rock-salt InSe was studied in PBEsol+D3(BJ), where its E_form equals -0.44 eV per atom. In the lab, InSe (phase not stated) shows a formation enthalpy of -118 kJ/mol (powder, 298.15 K, uncertainty 13 kJ/mol, auxiliary data not documented, oxygen combustion calorimetry).
AlTaCo6 in #123 was studied in LDA, where its E_form equals -0.29 eV per atom.